Task: estimate the r2SCAN+rVV10 result for YZrSb (space group P4/nmm).
Answer: total magnetic moment per atom 0.17 μ_B/atom

Task: estimate the r2SCAN+rVV10 result for RbNaTcCl₆ (space group P3̄1c).
Answer: energy offset ΔE to the next same-spin valence band 0.00 eV